Computed values

compound	space group	system	functional	result
GaYO3	C2/c	electron transport	HSE06 + spin-orbit coupling	Seebeck coefficient at 600 K (doping 1e+18 per cm³) -472 μV/K; Seebeck coefficient at 600 K (doping 1e+19 per cm³) -277 μV/K; Seebeck coefficient at 600 K (doping 1e+20 per cm³) -109 μV/K
YSr2SbO6	R-3	-	r²SCAN	mean on site force constant (Sr) 97 N/m; mean on site force constant (Y) 282 N/m; mean on site force constant (Sb) 606 N/m; mean on site force constant (O) 186 N/m
α-GaTe	-	p-type transport	r²SCAN + spin-orbit coupling	Seebeck coefficient at 600 K (doping 1e+18 per cm³) 565 μV/K; Seebeck coefficient at 600 K (doping 1e+19 per cm³) 368 μV/K; Seebeck coefficient at 600 K (doping 1e+20 per cm³) 179 μV/K; Seebeck coefficient at 600 K (doping 1e+21 per cm³) 46 μV/K
AlKF4	P4/mmm	electron transport	r²SCAN + spin-orbit coupling	Seebeck coefficient at 600 K (doping 1e+18 per cm³) -507 μV/K; Seebeck coefficient at 600 K (doping 1e+19 per cm³) -311 μV/K; Seebeck coefficient at 600 K (doping 1e+20 per cm³) -134 μV/K
GeO2	C2	electron transport	HSE06 + spin-orbit coupling	Seebeck coefficient at 600 K (doping 1e+18 per cm³) -488 μV/K; Seebeck coefficient at 600 K (doping 1e+19 per cm³) -293 μV/K; Seebeck coefficient at 600 K (doping 1e+20 per cm³) -120 μV/K
SnIn2Te4	I-4	-	r²SCAN and r²SCAN+rVV10	static dielectric constant 30.5
Cr3AlZn2Se8	R-3m	at 300 K	r²SCAN	frequency below which heat is carried in 100 nm grains (50%) 67 cm-1; frequency below which heat is carried in 100 nm grains (90%) 141 cm-1
AgRhF6	P21/c	-	PBEsol+U	static dielectric constant 9.0